HSE06 gives the Ni_{i}–Se_{Si} pair in diamond cubic silicon (charge +1, spin 1/2, about Cs symmetry, nucleus: Si with 1 Ni at 2.31 Å, 3 Si at 2.34 to 2.36 Å and 1 Se at 2.68 Å, 4.21 Å from the atom with the most spin, mean of 2 alike) (remark: probably depends on the cell's size; the isotropic part lacks core polarization) a ²⁹Si HFC Axx (principal value of smallest magnitude) of -5.62 MHz, a ²⁹Si hyperfine parameter A2 (principal values ordered by magnitude) of -6.16 MHz and a silicon-29 hyperfine interaction along the principal axis of strongest coupling of -37.4 MHz. HSE06 predicts that B on Si's site next to Ga on Si's site in 4H-SiC (P63mc) (4H polytype, charge -1, spin 1/2, on the hexagonal site of Si and the hexagonal site of Si, about C1 symmetry, nucleus: Si with 4 C at 1.88 to 1.90 Å, 1.89 Å from the atom with the most spin) (remark: the isotropic part lacks core polarization) has a ²⁹Si HFC Axx (principal value of smallest magnitude) of 20.4 MHz, a ²⁹Si hyperfine parameter A2 (principal values ordered by magnitude) of 20.7 MHz and a silicon-29 hyperfine interaction along the principal axis of strongest coupling of 21.9 MHz.